{"compound": "tetragonal TmAu2", "space_group": "I4/mmm", "method": "DFT (PBE)", "density [g/cm³]": 15.18, "energy above competing phases [meV/atom]": -89, "states at Fermi level [per eV per atom]": 0.34}
{"compound": "rhombohedral ordered Na0.8Li0.2F", "space_group": "R-3m", "method": "DFT (PBE)", "volume [Å³/atom]": 12.1}